DFT-HSE06 gives the yttrium vacancy (VY) in cubic yttrium oxide in Ia-3 (charge 0, spin 1/2, on the Y site with 6 O at a mean 2.28 Å, about C2 symmetry, nucleus: Y with 6 O at 2.16 to 2.57 Å, 2.57 Å from the atom with the most spin, mean of 2 alike) (remark: the isotropic part lacks core polarization) an isotropic ⁸⁹Y hyperfine coupling a of 1.13 MHz and an axial ⁸⁹Y hyperfine coupling b (A∥ = a + 2b) of -0.23 MHz.